## CaBe (space group #51)
PET-OMAD-S (machine-learned potential) results
remark: doubtful: the cell and its end members may not have kept one structure
alloy formation energy referenced to the P63/mmc phases of beryllium and calcium: 343.0 meV per atom